First-principles data

crystal	case	functional	remark	result
In2S3 monolayer (α-In2Se3 prototype)	at +4% biaxial strain, in a form that is polar, but stacked as AbBaC, on the polar form's lattice	DFT (LDA)	not checked against measurements	total-energy difference E − E(polar) 4.26 meV per 5-atom cell
an α-In2Se3-type monolayer of In2Se3	lowest form kept from a search in a 2×1 cell, on the polar form's lattice, space group P1	r2SCAN+rVV10	not checked against measurements; only roughly relaxed, and may have returned to the polar or another known form	total-energy difference E − E(polar) 4.00 meV per 5-atom cell; magnitude of the electrostatic potential step across it 0.100 V; vertical distance between the topmost and bottommost atoms 6.42 Å
Ga2Se3 monolayer (α-In2Se3 prototype)	at -4% biaxial strain, in a form with sixfold metals and the middle anion moved towards a lower metal, on the polar form's lattice	DFT-PBEsol	not checked against measurements; the gap closes away from the polar form, so it's sensitive to the k-mesh	total-energy difference E − E(polar) 40.11 meV per 5-atom cell
Ga2S3 monolayer (α-In2Se3 prototype)	at -4% biaxial strain, in a form with sixfold metals and the middle anion moved along a lattice vector, on the polar form's lattice	DFT-r2SCAN	not checked against measurements	total-energy difference E − E(polar) 138.89 meV per 5-atom cell